Simulation summary

Task: estimate the HSE06 on r2SCAN geometries result for an O vacancy (charge +1; the missing O was bonded to 2 In, 1 Ga and 1 Zn; nearest metals Zn at 2.2 Å, In at 2.3 Å, In at 2.3 Å, Ga at 2.5 Å and Zn at 3.3 Å) in amorphous InGaZnO4 (remark: not checked against measurements; a learned potential made the glass; the structure isn't a minimum in HSE06; it may ionize in a larger cell; this form is never the stable one in HSE06).
Answer: second-moment width √M_2 of the full In, Ga and H ESR hyperfine envelope 525.4 mT, root-mean-square width of the entire electron spin resonance spectrum arising from indium, gallium and hydrogen hyperfine interactions (neglecting the nucleus that broadens it most) 16.0 mT and PR_spin (fraction of cell, ≈170 atoms) 0.032